aqueous [Sb(C6H4O2)(OH)2]⁻, seesaw, singlet, ligand bound by 2 phenolic O; ligand, in any protonation state: catecholate by B3LYP-D4/C-PCM with 12 explicit outer waters → mean bond length from Sb to the ligand's phenolic O 2.191 Å, d_avg(Sb–OH) 2.067 Å, number of hydrogen bonds accepted from the solute by outer-shell water molecules 2, number of hydrogen bonds accepted from outer-sphere water molecules 7